At the DFT-PBE level, Ca3Cu2O4Cl2 (101) [I4/mmm, no. 139] (t_film = 11.4 Å) shows a surface formation energy of 0.73 J m⁻².

At the DFT-PBE level, the (10-10) surface of δ-AuSn [P63/mmc] (3.8 Å film) shows a surface formation energy of 0.57 J m⁻².

At the MACE-MPA-0 (machine-learned potential) level, Ga3AlSb4 (010) [Cm, no. 8] (t_film = 8.7 Å) shows a surface formation energy of 0.45 J m⁻².

At the r2SCAN+rVV10 level, Fe3Co2Ni (11-20) [P-3m1, no. 164] (t_film = 8.0 Å) (remark: doubtful: it includes the strain energy of another functional's geometry) shows a surface formation energy of 2.56 J m⁻².

According to PBE+D3(BJ), Cd2ZnTe3 (100) [I-4m2, no. 119] (t_film = 9.1 Å) (remark: doubtful: it includes the strain energy of another functional's geometry) has a surface formation energy of 0.41 J m⁻².

According to MACE-MPA-0 (machine-learned potential), the (001) surface of Hf2TiN3 [Immm] (18.7 Å film) has a surface formation energy of 2.46 J m⁻².

At the DFT (LDA) level, Sc2Ni2SnTe (11-20) [R3m, no. 160] (t_film = 6.4 Å) (remark: doubtful: it includes the strain energy of another functional's geometry) shows a surface formation energy of 1.61 J m⁻².

According to DFT-r2SCAN, the (10-11) surface of Mn4Cu [R-3m] (4.2 Å film) (remark: doubtful: it includes the strain energy of another functional's geometry) has a surface formation energy of 3.02 J m⁻².